Simulation summary

Crystal & Symmetry & System & lab value & Theory & Remark & Result \\
\hline
4Hb-TaSe2 & P63/mmc & sheet, 5 layers & - & r2SCAN & - & vacuum work function 4.79 eV \\
Co$_{2}$Fe$_{3}$ & Fmmm, No. 69 & (010) surface, film 6.0 angstroms in thickness & - & PBEsol & doubtful & γ$_{surf}$ 1.95 J/m2 \\
rock-salt tin(II) selenide & - & (110) surface, film 14.7 angstroms in thickness & - & PET-OMat-S (machine-learned potential) & - & γ$_{surf}$ 0.30 J/m2 \\
B3 magnesia & - & neutral O self-interstitial (O$_{\mathrm{i}}$), periodic cell with 32 atoms & undoped MgO (rock salt, Fm-3m): band gap 7.7 eV & HSE06 & - & calculated widest band gap in the vicinity of the Fermi level 4.987 eV; calculated energy gap between occupied and unoccupied states 4.987 eV \\
germanium diselenide (GeSe$_{2}$) & Fdd2, No. 43 & (100) surface, film 9.8 angstroms in thickness & bulk GeSe2 (P21/c): band gap 2.5 eV (crystalline) & HSE06@PBE & - & calculated E$_{g}$^dir 1.928 eV \\
LaRu3GeSi & P-6c2 & - & - & r2SCAN & doubtful: it includes the strain energy of another functional's geometry & formation energy per atom -0.56 eV atom⁻¹ \\
hcp Zn & P63/mmc & (10-10) surface, 9.0 Å film & Zn (P63/mmc): mean surface energy 0.83 J/m² (solid-vapor, at the melting point) & LDA & doubtful: it includes the strain energy of another functional's geometry & γ$_{surf}$ 1.48 J/m2 \\
hafnium germanate (HfGeO$_{4}$) & Cmmm, No. 65 & (100) surface, film 13.1 angstroms in thickness & - & PBE & - & calculated E$_{g}$^dir 1.083 eV \\
Sc2In3GaN6 & P4mm & Cd substituting for Sc (site 1 of 2), 1 in 8 & - & BLYP & doubtful: it includes the strain energy of another functional's geometry & substitution energy 5.83 eV \\
Ir$_{3}$Mo & Pm$\bar{3}$m, No. 221 & (111) surface, film 4.4 angstroms in thickness & - & LDA (VWN) & doubtful: it includes the strain energy of another functional's geometry & γ$_{surf}$ 2.78 J/m2 \\
rubidium hexafluorostannate (Rb$_{2}$SnF$_{6}$) & P$\bar{3}$m1, No. 164 & (10$\bar{1}$0) surface, film 10.7 angstroms in thickness & - & HSE06@PBE & - & conduction band minimum below the vacuum level 1.66 eV \\
Bi$_{4}$S$_{5}$Se & Pm, No. 6 & 2D sheet, thickness of 2 layers & - & PET-OMAD-S+D3(BJ) (machine-learned potential) & - & cleavage energy E$_{cl}$ 0.58 J/m2 \\